1. ordered In₀.₅Ga₀.₅P₀.₅Sb₀.₅ in No. 6: DFT (PBEsol) In–neighbour distance averaged over the 4 closest atoms 2.668 Å, Ga–neighbour distance averaged over the 4 closest atoms 2.535 Å